LC-ωPBE-D3(BJ)/SMD//B3LYP-D4 gives the transformation of Si(OH)(CH3)2(OSiH3) + H3PO4 into Si(OH)(CH3)2(OP(O)(OH)2) + SiH3(OH) with H2O as the solvent (solutes in molecular (undissociated) form, 1 M in pure water, implicit solvation only) (remark: checked against only a few measurements) a Gibbs energy of reaction at 25 °C of 3.9 kJ/mol.